{"compound": "Co2OSeI2", "space_group": "Pmm2", "method": "rev-vdW-DF2", "density [g/cm³]": 6.294, "mean distance to the nearest neighbour [Å]": 2.391, "lattice constant a [Å]": 3.762, "lattice constant b [Å]": 3.783, "lattice constant c [Å]": 8.650, "mean distance from the Co site to its first shell of neighbours [Å]": 2.218}
{"compound": "ZrOTe", "space_group": "I-4m2", "method": "r2SCAN+rVV10", "remark": "doubtful", "density of states within about 0.2 eV of the Fermi level [states/eV per atom]": 0.121}
{"compound": "NiMnP2S6", "system": "2D sheet, +1% uniaxial strain along a shortest lattice vector", "method": "DFT (PBE)", "net moment [μB/atom]": 0.70}
{"compound": "Ti2AuLaO6", "space_group": "P4/mmm", "system": "on the lattice of LaAgTi2O6", "method": "DFT (PBE)", "theoretical band gap [eV]": 1.04}
{"compound": "Re2Si", "space_group": "P6_3/mmc", "method": "MACE-MPA-0 (machine-learned potential)", "lowest optical phonon at the zone centre (negative if imaginary) [cm⁻¹]": -121.7}
{"compound": "Pb8S2Se5Te", "space_group": "Pm", "method": "DFT (PBE)", "theoretical smallest direct gap [eV]": 0.320}
{"compound": "HgPb4S5", "space_group": "I-4m2", "method": "TPSS", "energy of formation [eV/atom]": -0.28}
{"compound": "Pb3Ru4Si", "space_group": "R3", "method": "PET-OMat-S (machine-learned potential)", "lowest optical phonon at the zone centre (negative if imaginary) [cm⁻¹]": 51.95}
{"compound": "Pd3Ni3GeSi2", "space_group": "P-6", "system": "+0.8% biaxial strain in the (0001) plane", "method": "WC", "theoretical band gap [eV]": 0.00}
{"compound": "CoTiSi", "space_group": "Pnma", "method": "DFT (PBEsol)", "volume [Å³/atom]": 12.6}
{"compound": "WSnO5", "space_group": "Pmc2_1", "system": "-1.6% biaxial strain in the (100) plane", "method": "DFT (PBE)", "longest distance from W to its first shell of neighbours [Å]": 1.887, "strain normal to the (100) plane [%]": -0.002}
{"compound": "Ti2YLaO6", "space_group": "P4/mmm", "method": "MACE-MPA-0 (machine-learned potential)", "elastic constant C44 [GPa]": 57.31}